Calculated properties

Compound & Case & Functional & Remark & l = 0 component of the spin population in the atom's PAW augmentation sphere [electrons] & Atomic p spin population (PAW sphere) [electrons] & net spin of d character in the atom's projector augmented-wave sphere [electrons] \\
\hline
amorphous InGaZnO4 of low density (5.53 g/cm³) & In atom (neighbours O at 2.09, 2.15, 2.16 and 2.16 Å; nearest metal Zn at 2.91 Å; 1.85 Å from the defect) with the most spin in its sphere at an O vacancy (charge +1; the missing O was bonded to 3 In and 1 Zn; nearest metals In at 1.9 Å, Zn at 2.2 Å, In at 2.5 Å, In at 2.8 Å and In at 2.9 Å) & DFT-r2SCAN & a learned potential made the glass; this form is never the stable one in HSE06 & 0.076 & 0.058 & 0.013 \\